trigonal C5 Nb1 Si4 in No. 156 | DFT-LDA | density of states within about 0.4 eV of the Fermi level: 0.242 states/eV per atom
EuGa2Al2 in I4/mmm, (100) surface, 8.4 Å film | HSE | net moment: 1.47 μB per atom
Sr3CaO4 in Pm-3m | HSE12 | calculated band gap: 5.30 eV
MAX-phase Ti₂AlN, Si on the Al site, 25% Si-doped | HSE | density of states within about 0.4 eV of the Fermi level: 0.327 states/eV per atom
orthorhombic Cu2 S3 Si1 in No. 36, (100)-oriented surface, slab thickness = 16.2 Å | GGA-PBEsol | electron affinity: 3.69 eV
tetragonal Mo1 Nb4 W5 in No. 123 | r²SCAN | lattice constant a: 3.209 Å | lattice constant c: 16.11 Å | density: 13.89 g/cm³ | mean distance to the nearest neighbour: 2.774 Å | shortest distance between two atoms: 2.749 Å
hexagonal Mg5 Zn3 in No. 193, neutral He in an interstitial position, 32-atom host supercell, chemical potentials taken from the elemental phases | HSE (remark: doubtful: it includes the strain energy of another functional's geometry) | defect formation energy: 1.35 eV
tetragonal Ir1 Si3 Th1 in No. 107, (100)-oriented surface, slab thickness = 4.2 Å | r2SCAN+D3(BJ)-ATM+SOC | calculated band gap: 0.00 eV [expt.: bulk Ir1 Si3 Th1 (tI10, I4mm): band gap 0 eV (a metal, no gap)]
monoclinic Li4 O5 Se1 in No. 15 | GGA-PBEsol | energy of formation: -1.69 eV per atom
hexagonal N4 Nb1 Ta2 Zr1 in No. 187, neutral N vacancy (next to 3 Nb and 3 Ta), supercell of 32 atoms | r²SCAN | mean outward shift of the defect site's first shell of neighbours: -0.009 Å | largest shift of a host atom: 0.042 Å
triclinic Al7 Ga6 Si1 Sr2 in No. 1, pair in the middle configuration | r²SCAN | shortest distance between the two Si atoms: 3.435 Å
monoclinic Br1 Ca2 Cl1 S2 Tl2 in No. 6 | r2SCANh (remark: doubtful: it includes the strain energy of another functional's geometry) | energy of mixing from CaTlSCl and CaTlSBr in the R3m structure: 0.356 meV/atom